Calculated properties

When Co2AgPd [P-6m2] (+1.6% uniaxial strain along [1-100]) is calculated with DFT (PBE), the density of electronic states g(E) within roughly 0.4 eV on either side of the Fermi level is 1.129 states/eV per atom, the spin polarization near the Fermi level is -73.51 %, the highest spin moment of any atom is 1.946 Bohr magnetons, the elastic strain energy is 1.950 meV atom⁻¹ and the σ (uniaxial, tension positive) is 2.766 GPa.
We ran DFT (PBE) on thallium monotelluride [I4/mcm] ((100) plane strained biaxially by +2%, remaining dimensions unchanged) (remark: doubtful) and found that its density of electronic states g(E) within roughly 0.4 eV on either side of the Fermi level is 0.281 states/eV per atom and its elastic strain energy is 5.049 meV atom⁻¹.
When Pt₃Ni₄Ge₃Si [P3m1] (+1.6% (0001) biaxial strain) is calculated with r2SCAN meta-GGA, the density of electronic states g(E) within roughly 0.4 eV on either side of the Fermi level is 0.424 states/eV per atom.
When RuCo₃NiSi₁₀ [Imm2] (+3% (001) biaxial strain) is calculated with r2SCAN meta-GGA, the density of electronic states g(E) within roughly 0.4 eV on either side of the Fermi level is 0.346 states/eV per atom and the ⟨σ∥⟩ (tension positive) is 6.770 GPa.
When ordered Ru₂Si₀.₂₅Ge₀.₇₅ [P6̄m2] (constrained to the Co₈SiGe₃ lattice) is calculated with optB88-vdW (remark: doubtful: the average over energy may be far from the value at the Fermi level itself, and can even change the other way), the density of electronic states g(E) within roughly 0.4 eV on either side of the Fermi level is 0.998 states/eV per atom.
When ordered Hf₀.₂₅Ti₀.₇₅Si₂ [C222] (+1% (001) biaxial strain) is calculated with DFT-LDA, the density of electronic states g(E) within roughly 0.4 eV on either side of the Fermi level is 0.349 states/eV per atom, the elastic strain energy is 3.017 meV atom⁻¹ and the ⟨σ∥⟩ (tension positive) is 3.685 GPa.
When Nb₃Al₃C₅ [P6₃/mmc] (constrained to the Hf₃Al₃C₅ lattice) is calculated with DFT (PBE), the density of electronic states g(E) within roughly 0.4 eV on either side of the Fermi level is 0.328 states/eV per atom.
We ran DFT (PBE) on ZrTi₃Ge₄Si₄ [C2] and found that its density of electronic states g(E) within roughly 0.4 eV on either side of the Fermi level is 0.370 states/eV per atom.
When ThCo₃ [R3̄m] (+1% (0001) biaxial strain) is calculated with r2SCAN meta-GGA, the density of electronic states g(E) within roughly 0.4 eV on either side of the Fermi level is 1.133 states/eV per atom, the spin polarization near the Fermi level is -59.24 % and the highest spin moment of any atom is 1.417 Bohr magnetons.
We ran DFT (PBEsol) on Si₈C₅Ge₃ [Pm] (under 5 GPa pressure) and found that its density of electronic states g(E) within roughly 0.4 eV on either side of the Fermi level is 0.187 states/eV per atom.
When NbWSe₄ [P3̄m1] (-1.6% (0001) biaxial strain) is calculated with r²SCAN+D3(BJ), the density of electronic states g(E) within roughly 0.4 eV on either side of the Fermi level is 0.380 states/eV per atom, the elastic strain energy is 7.842 meV atom⁻¹ and the ⟨σ∥⟩ (tension positive) is -3.718 GPa.
When ordered Si₁.₅Ge₀.₅C [Cmc2₁] is calculated with revPBE+D3(BJ), the density of electronic states g(E) within roughly 0.4 eV on either side of the Fermi level is 0.175 states/eV per atom.
When VPt3Te8 [P2/m] is calculated with r2SCAN meta-GGA, the density of electronic states g(E) within roughly 0.4 eV on either side of the Fermi level is 0.340 states/eV per atom, the spin polarization near the Fermi level is 23.96 % and the highest spin moment of any atom is 2.008 Bohr magnetons.
We ran SCAN on NbV₃O₈ [Cmmm] (+6.75% [001]/[100] shear strain) and found that its density of electronic states g(E) within roughly 0.4 eV on either side of the Fermi level is 0.300 states/eV per atom, its spin polarization near the Fermi level is 99.88 %, its highest spin moment of any atom is 1.370 Bohr magnetons, its elastic strain energy is 12.30 meV atom⁻¹ and its shear component of the stress tensor is 6.737 GPa.
We ran DFT (PBEsol) on InBSb2 [P3m1] and found that its density of electronic states g(E) within roughly 0.4 eV on either side of the Fermi level is 0.399 states/eV per atom.
When ZnMn₂Te₄ [Fd3̄m] is calculated with DFT (PBEsol), the density of electronic states g(E) within roughly 0.4 eV on either side of the Fermi level is 0.446 states/eV per atom, the spin polarization near the Fermi level is 50.77 % and the highest spin moment of any atom is 3.732 Bohr magnetons.
When WReS₃Se [P3m1] is calculated with DFT (PBE), the density of electronic states g(E) within roughly 0.4 eV on either side of the Fermi level is 0.432 states/eV per atom, the spin polarization near the Fermi level is 12.55 % and the highest spin moment of any atom is 0.486 Bohr magnetons.
We ran MS2 on TiNbC₂ [P4/mmm] and found that its density of electronic states g(E) within roughly 0.4 eV on either side of the Fermi level is 0.310 states/eV per atom.
We ran DFT-LDA on Ti₅Mo₂C₃N₄ [Cm] (+3% (001) biaxial strain) and found that its density of electronic states g(E) within roughly 0.4 eV on either side of the Fermi level is 0.443 states/eV per atom.
We ran DFT (PBE) on Pt₃Sb₂Se₂ [I2₁3] and found that its density of electronic states g(E) within roughly 0.4 eV on either side of the Fermi level is 0.303 states/eV per atom.
We ran r2SCAN meta-GGA on RbAgF₃ [Pm3̄m] (I4/mcm symmetry prior to optimization) and found that its density of electronic states g(E) within roughly 0.4 eV on either side of the Fermi level is 0.279 states/eV per atom, its Voigt–Reuss–Hill shear modulus is 20.80 GPa, its VRH Young's modulus is 56.69 GPa, its single-crystal elastic constant C11 is 107.0 GPa, its single-crystal elastic constant C12 is 49.83 GPa and its single-crystal elastic constant C44 is 16.76 GPa.
We ran DFT (PBE) on Ag₂CuSn [Pm] (+0.8% [010] uniaxial strain) and found that its density of electronic states g(E) within roughly 0.4 eV on either side of the Fermi level is 0.258 states/eV per atom, its elastic strain energy is 0.247 meV atom⁻¹ and its σ (uniaxial, tension positive) is 0.505 GPa.
We ran PBEsol+D3(BJ) on As₄SeO [Pc] (under 4 GPa pressure) and found that its density of electronic states g(E) within roughly 0.4 eV on either side of the Fermi level is 0.316 states/eV per atom.
When FeAl₆ [Cmcm] is calculated with MS2, the density of electronic states g(E) within roughly 0.4 eV on either side of the Fermi level is 0.319 states/eV per atom.
We ran rev-vdW-DF2 on CrVAs₂Cl₂ [P6̄m2] and found that its density of electronic states g(E) within roughly 0.4 eV on either side of the Fermi level is 0.550 states/eV per atom, its spin polarization near the Fermi level is 27.07 % and its highest spin moment of any atom is 0.706 Bohr magnetons.
We ran PBE+D3(BJ) on AlB₂P₃ [P3m1] and found that its density of electronic states g(E) within roughly 0.4 eV on either side of the Fermi level is 0.303 states/eV per atom.
When ordered Mo₀.₅W₀.₅N [P3m1] is calculated with DFT (PBE), the density of electronic states g(E) within roughly 0.4 eV on either side of the Fermi level is 0.460 states/eV per atom and the E_rel (reference: P6̄m2 ordering, 12% unlike pairs) is -1.409 meV atom⁻¹.
When Ti₃WSi₈ [Amm2] (uniaxial ε_[100] = +2%, ε⊥ = 0) is calculated with DFT (PBE), the density of electronic states g(E) within roughly 0.4 eV on either side of the Fermi level is 0.434 states/eV per atom, the elastic strain energy is 5.096 meV atom⁻¹ and the σ (uniaxial, tension positive) is 5.554 GPa.
When NbW₂MoSe₈ [P3m1] (-2.4% (0001) biaxial strain) is calculated with GFN1-xTB (tight binding), the density of electronic states g(E) within roughly 0.4 eV on either side of the Fermi level is 0.317 states/eV per atom, the elastic strain energy is 11.59 meV atom⁻¹ and the ⟨σ∥⟩ (tension positive) is -4.256 GPa.
When HfTa2Nb3C6 [Cm] (-1.5% biaxial strain in the (100) plane) is calculated with DFT (PBEsol), the density of electronic states g(E) within roughly 0.4 eV on either side of the Fermi level is 0.316 states/eV per atom, the elastic strain energy is 10.10 meV atom⁻¹ and the ⟨σ∥⟩ (tension positive) is -9.761 GPa.
We ran DFT (PBEsol) on NbZr3O8 [P-4m2] (-2% biaxial strain in the (001) plane) (remark: doubtful) and found that its density of electronic states g(E) within roughly 0.4 eV on either side of the Fermi level is 0.265 states/eV per atom and its elastic strain energy is 16.87 meV atom⁻¹.
We ran GFN1-xTB (tight binding) on TaW₂MoSe₈ [P3m1] (-3.6% (0001) biaxial strain) and found that its density of electronic states g(E) within roughly 0.4 eV on either side of the Fermi level is 0.321 states/eV per atom, its elastic strain energy is 28.68 meV atom⁻¹ and its ⟨σ∥⟩ (tension positive) is -6.804 GPa.